Computed values

Task: estimate the PBE result for half-Heusler NiSbZn.
Answer: atomic volume 18 A^3/atom

Task: estimate the PBE result for KLi2Bi (space group Pmmn).
Answer: atomic volume 30 A^3/atom

Q: What does r2SCAN give for hexagonal As3Mg2Mn2Ni (space group P63/mmc)?
A: The atomic volume is 18 A^3/atom.

Q: What does PBE give for Rb2HfO3 (space group P63/mcm)?
A: The atomic volume is 18 A^3/atom.